[r2SCAN] Fe₂NiO₆Ti (R3): maximum local spin moment = 4.029 μB
[LDA] CoRh₅ (P2/m), uud spin arrangement: maximum local spin moment = 1.598 μB, E − E(parallel-spin start) = 4.334 meV per Co atom